Crystal; Space group; Case; Method; Remark; Result
InYOSe2; P4/nmm; -; HSE06; without LO-TO splitting; highest optical phonon frequency at Γ 494 1/cm
AlAsTe2; R3m; -; LAK; -; "DOS near EF (about ±0.2 eV) 0.302 states/eV per atom; mean Fermi speed 7.021 10⁵ m/s"
KNaCdO2; C2/m; -; MACE-MPA-0 (machine-learned potential); -; minimum optical phonon frequency ω_min at the Γ point (imaginary modes negative) 53.85 1/cm
rubidium dibromoiodide; P63/mmc; -; LDA; -; "hole conductivity effective mass (directional harmonic mean) 1.572 m0; c11 13.83 GPa; c12 10.00 GPa; c13 11.81 GPa; c33 20.03 GPa"
InLaSi2; P-3m1; -4.5% isotropic strain within the (11-20) plane; r²SCAN; -; cell volume per atom 22.7 Å^3/atom
ZnAuRuV; F-43m; -; r²SCAN; -; "DOS near EF (about ±0.2 eV) 0.725 states/eV per atom; mean Fermi speed 2.392 10⁵ m/s; spin polarization around the Fermi energy 61.47 %; highest spin moment of any atom 1.774 μB"
RbO; Immm; on the lattice of CsO; BLYP; -; electron band mass 0.80 m0
HgRb2Te; Fm-3m; -; LMBJ; doubtful; electron band mass 0.45 m0
Pb2TlKCl6; R3; (10-10) plane strained biaxially by +3%, remaining dimensions unchanged; r²SCAN; -; static dielectric constant ε0 25.5
tetrapalladium sulfide; P-421c; uniaxial ε_[100] = +3.6%, ε⊥ = 0; GGA-PBEsol; without LO-TO splitting; highest optical phonon frequency at Γ 307 1/cm
AuScO3; Cmmm; -; r²SCAN; doubtful; static dielectric constant ε0 16.4
Al3IrHf3Si2; P-62m; -; MACE-MPA-0 (machine-learned potential); -; "c44 110.0 GPa; VRH Poisson's ratio 0.283; longitudinal sound velocity vl (polycrystalline) 5.196 km/s; transverse acoustic velocity vT in polycrystalline form 2.858 km/s; Debye temperature ΘD from the average sound velocity 370.5 K"
KNaSeO4; I-4; -; GGA-PBEsol; -; cell volume per atom 20.5 Å^3/atom
copper(I) tetracyanoborate; P-43m; -2.4% isotropic strain within the (001) plane; LDA; -; "average high-frequency dielectric constant 3.197; n∞ (orientational average) 1.788; birefringence Δn (ne − no) 0.048"
KSeS7; Cm; -; LDA; -; DOS near EF (about ±0.2 eV) 0.258 states/eV per atom
Al3Ga2CuMg3; P-62m; -; SevenNet-0 (machine-learned potential); -; ΔHf -0.15 eV atom⁻¹
AlInPSb; Pm; -; TM; -; cell volume per atom 26.8 Å^3/atom
Al2InP2N; P3m1; -; GGA-PBEsol; -; cell volume per atom 18.6 Å^3/atom
Cd2HgSTe2; C2; -; GGA-PBEsol; -; theoretical bandgap energy 0.25 eV
TiAuB; Cmcm; on the lattice of TiCuB; r²SCAN+SOC; -; DOS near EF (about ±0.2 eV) 0.287 states/eV per atom
Ga3In3Co4Mn2; I4/mmm; -; SevenNet-l3i5 (machine-learned potential); -; cell volume per atom 14.6 Å^3/atom
CsAlTe2; C2/c; -; HSE12s; -; theoretical bandgap energy 2.77 eV
FeSi2; Fm-3m; +3.6% biaxial strain in the (001) plane; LDA; without LO-TO splitting; highest optical phonon frequency at Γ 365 1/cm
ordered Cs0.4Rb0.6H; C2/m; -; r²SCAN+D4; -; "average high-frequency dielectric constant 2.724; n∞ (orientational average) 1.651"